Calculated properties

At the AM05 level, AcAg2BSe3S (#1) (remark: doubtful: it includes the strain energy of another functional's geometry) shows a formation energy referenced to the I222 phases of AcAg2BS4 and AcAg2BSe4 of 3.518 meV/atom.
According to AM05, AcAg2BSe2S2 (#5) (remark: doubtful: it includes the strain energy of another functional's geometry) has a formation energy referenced to the I222 phases of AcAg2BS4 and AcAg2BSe4 of 4.140 meV/atom.